Ga₄HgP₄Se [R3m] by PBEsol -> conduction-band effective mass 0.08 mₑ
AlMg₂LiO₄ [I4̄2m] by TASK -> conduction-band effective mass 0.46 mₑ
SrBaLi₂Sb₂ [P3̄m1] by AM05 -> conduction-band effective mass 0.35 mₑ
Ga₃In₂P₃O₃ [Pmm2] by AM05 -> conduction-band effective mass 0.17 mₑ
HHgOF [Pnma] by rMGGAC -> conduction-band effective mass 0.42 mₑ
Cd3ZnSe2Te2 [R3m] by HSE06 -> conduction-band effective mass 0.11 mₑ
CsKCaBrI3 [Imm2] by PBEsol -> conduction-band effective mass 0.34 mₑ
In₅AlSbAs₅ [P1] by r2SCAN (remark: doubtful: the gap is so narrow that the bands may be inverted) -> conduction-band effective mass 0.04 mₑ
ZrBaS₃ [C2/m] by r2SCAN -> conduction-band effective mass 0.29 mₑ
CdKSbBr₆ [P312] by r2SCAN -> conduction-band effective mass 1.03 mₑ
HfMgF₆ [Fm3̄m] by r2SCAN -> conduction-band effective mass 0.62 mₑ
In2Ga2BN5 [I-4m2] by r2SCAN -> conduction-band effective mass 0.14 mₑ
AgYGe₂S₄ [P2/m] by WC (remark: doubtful) -> conduction-band effective mass 0.65 mₑ
Ag4IClBr2 [I-4] by HLE16 -> conduction-band effective mass 0.39 mₑ
Mg2Al2S3Te2 [P-3m1] by HLE17 -> conduction-band effective mass 0.41 mₑ
ScLaSe₃ [Pnma] by r2SCAN -> conduction-band effective mass 0.87 mₑ
Hg₂Cd₃STe₄ [R3m] by r2SCAN (remark: doubtful: the gap is so narrow that the bands may be inverted) -> conduction-band effective mass 0.03 mₑ
Bi₂BaO₆ [P3̄1m] by LDA -> conduction-band effective mass 0.43 mₑ
SrLi₂Na₂P₂ [R3̄m] by HSE06 -> conduction-band effective mass 0.40 mₑ
IrTaHf₂O₈ [Cmm2] by r2SCAN -> conduction-band effective mass 0.65 mₑ
BaCdW2O8 [I-4m2] by PBEsol -> conduction-band effective mass 0.96 mₑ
CaSrO₂ [P4/nmm], 2/2 superlattice by LDA (remark: doubtful) -> conduction-band effective mass 0.53 mₑ
ZrIn₂N₂ [R3̄m] by vdW-DF3-opt2 -> conduction-band effective mass 1.94 mₑ
HfBa₂Se₄ [I4/mmm] by PBEsol+D3(BJ) -> conduction-band effective mass 0.17 mₑ
Ge₅C₃ [I4̄2m] by r2SCAN -> conduction-band effective mass 0.15 mₑ
CaLi₂Si [F4̄3m] by r2SCAN -> conduction-band effective mass 0.36 mₑ
Li₆AsBi [P6̄m2] by r2SCAN -> conduction-band effective mass 0.29 mₑ
Bi₄Te₃S₃ [Pmn2₁] by r2SCAN+D3(BJ) -> conduction-band effective mass 0.29 mₑ
BiSbIn₂O₆ [R3] by HSE06 -> conduction-band effective mass 0.82 mₑ
Al₂S₂Te [C2/m] by rVV10 -> conduction-band effective mass 0.65 mₑ
Sr₂SCl₂ [P3̄m1] by rev-vdW-DF2 -> conduction-band effective mass 0.58 mₑ
AlB₄P₄Sb [I4̄] by r2SCAN -> conduction-band effective mass 0.33 mₑ